Calculated properties

compound & case & theory & remark & mean Bader charge on the unmodified surface, lifted Ge bonded to 4 added O [e] & mean Bader charge after the modification, lifted surface Ge bonded to 4 O of the added atoms [e] \\
\hline
18.8 O per nm² adsorbed on Ge(100)-(2×1) with both atoms of every dimer singly capped by H & 1.28 nm² cell & r2SCAN+rVV10 & a rebuilt layer, which a real surface needn't reach & 0.31 & 2.54 \\